Relaxed structures from a DFT study of interstitial B at the coincidence interface of C54 TiSi2(001) with two sheets of graphene

They can include metastable forms and reference structures, such as a clean host or a free molecule. Learned potentials proposed many of the starting structures, and made any amorphous part.

A periodic cell (BC48Si42Ti21), relaxed in r2SCAN+rVV10 with the first 33 atoms held:
112
Lattice="7.103 4.1253 0 -7.1453 4.1253 0 0.7723 -0.3913 22.6461" pbc="T T T"
C 6.3 3.184 16.144
C 0.373 1.12 16.191
C 2.747 1.121 16.25
C -0.817 1.809 16.179
C 1.558 1.809 16.234
C 3.932 1.809 16.219
C -0.826 3.184 16.191
C 1.55 3.184 16.238
C 3.924 3.184 16.204
C -2.015 3.872 16.206
C 0.36 3.873 16.208
C 2.735 3.872 16.236
C 5.109 3.873 16.162
C 7.485 3.872 16.178
C -2.023 5.246 16.186
C 0.351 5.247 16.192
C 5.1 5.247 16.18
C -0.837 5.934 16.155
C 1.536 5.935 16.239
C 3.912 5.934 16.238
C 1.527 7.309 16.238
C -3.199 3.184 16.254
C -4.39 3.873 16.267
C 2.726 5.246 16.253
Ti 2.7 6.632 19.547
Si 2.602 1.173 19.602
Ti 0.351 2.51 19.553
Ti 5.094 2.506 19.554
Si -1.908 3.836 19.601
Si 2.838 3.839 19.601
Si 7.571 3.85 19.591
Si 0.211 5.307 19.597
Si 4.976 5.291 19.595
Ti 0.774 0.833 1.171
Si -1.57 2.214 1.168
Si 3.175 2.219 1.173
Si -4.031 3.577 1.166
Si 0.721 3.58 1.179
Si 5.475 3.574 1.181
Ti -1.625 4.959 1.173
Ti 3.125 4.963 1.177
Si 0.778 6.348 1.179
Si -0.45 1.498 3.28
Ti -2.796 2.893 3.272
Ti 1.95 2.902 3.295
Si -5.142 4.292 3.286
Si -0.4 4.302 3.293
Si 4.352 4.291 3.288
Si -2.848 5.633 3.282
Si 1.897 5.634 3.295
Ti -0.446 7.024 3.312
Si 1.922 1.504 5.399
Ti -0.417 2.882 5.378
Ti 4.328 2.902 5.395
Si -2.792 4.279 5.37
Si 1.967 4.313 5.438
Si 6.68 4.301 5.447
Si 4.299 5.624 5.418
Ti 1.917 7.028 5.415
Si -0.45 5.645 5.468
Si -1.493 3.748 7.375
Si 3.111 6.289 7.445
Si 0.759 2.25 7.519
Si 3.068 3.404 7.489
Si -6.332 3.694 7.507
Ti -3.977 4.914 7.541
Si -1.715 6.327 7.534
Ti 5.449 4.964 7.646
Ti 0.776 4.983 7.7
B -2.795 3.085 8.74
Si 3.011 4.81 9.421
Si -0.32 6.918 9.394
Si 0.602 3.403 9.644
Ti 0.774 0.92 9.66
Si 3.203 2.193 9.743
Ti -1.718 4.848 9.664
Si -1.481 2.098 9.96
Si -4.183 3.954 9.987
Ti 5.003 3.889 10.813
C 6.259 4.455 12.846
C -2.068 6.513 12.774
C -0.875 7.202 12.805
C 0.346 1.02 12.948
C 3.882 3.08 12.865
C -0.869 4.451 12.876
C 3.875 4.457 12.938
C -2.062 5.132 12.853
C 0.32 5.144 12.901
C 5.063 5.147 12.921
C 0.318 6.515 12.902
C -2.048 2.4 13.019
C 0.33 2.392 12.989
C 2.698 2.388 12.992
C -0.862 3.081 12.977
C 1.515 3.08 13.005
C -3.241 4.455 13.04
C 1.505 4.457 12.988
C 2.684 5.149 13.035
C -3.233 3.083 13.109
C -5.618 4.456 13.056
C -4.433 5.146 13.074
C 2.68 6.517 13.113
C 1.491 7.202 13.054
Si 1.554 1.842 21.705
Si -0.857 3.172 21.703
Si 3.89 3.176 21.706
Ti -3.225 4.569 21.654
Ti 1.524 4.571 21.659
Ti 6.274 4.568 21.664
Si -0.843 5.965 21.706
Si 3.908 5.96 21.697
Si 1.492 7.301 21.697
